Calculated properties

TaAl3 (space group I4/mmm), D022 structure, under a constant hydrostatic pressure of 8 GPa, in tension along [001], other stresses relaxed, stress and strain counted from the hydrostatic state / r2SCAN (remark: not checked against measurements; in r2SCAN an instability sets in before the peak) / theoretical tensile strength, taken at the first true-stress peak 42.0 GPa / engineering strain at the peak of the tensile stress–strain curve 27.5 %